Simulation summary

We ran DFT (PBEsol) on a neutral Au vacancy in AuNbS3 (space group Cmcm) (30-atom cell, from the pure elements) and found that its defect formation energy is 0.37 eV.

When a neutral Hf monovacancy (VHf) (next to 12 Al, 1 Hf and 3 Sc) in Al$_{8}$Hf$_{3}$Sc (space group No. 156) (36-atom supercell) is calculated with DFT (PBEsol), the density of states N(E) averaged over approximately E$_{F}$ ± 0.4 eV is 0.407 states/eV per atom.

We ran optB88-vdW on Mo$_{3}$ZrS$_{7}$Cl (space group No. 1) (intermediate pair) (remark: doubtful: it includes the strain energy of another functional's geometry) and found that its defect pairing energy (negative when pairing is favourable) is 0.445 eV.

When Sn$_{3}$S$_{4}$Se$_{2}$ (space group No. 146) is calculated with DFT-LDA, the m$_{e}$* is 0.40 m_e.

We ran HSE06 hybrid DFT on the (110) facet of barium pyrovanadate (Ba$_{2}$V$_{2}$O$_{7}$) (space group No. 12) (film 12.3 angstroms in thickness) and found that its ionization energy is 6.65 eV.

When a neutral Pd monovacancy (VPd) (next to 2 Pd and 10 Pt) in Pd$_{3}$Pt$_{4}$ (space group No. 71) (in the palladium-rich limit, using a cell of 35 atoms) is calculated with HSE06 hybrid DFT (remark: doubtful: it includes the strain energy of another functional's geometry), the defect formation energy is 1.07 eV.

When the (100) facet of silver(I) chloride (AgCl) (space group No. 136) (film 14.1 angstroms in thickness) is calculated with PBEsol+D3(BJ) (remark: doubtful: it includes the strain energy of another functional's geometry), the γ$_{surf}$ is 0.07 J/m².

We ran HSE06 hybrid DFT on the (11$\bar{2}$0) facet of AlHf$_{4}$C$_{2}$Te (space group No. 187) (film 5.0 angstroms in thickness) (remark: doubtful: it includes the strain energy of another functional's geometry) and found that its γ$_{surf}$ is 2.03 J/m².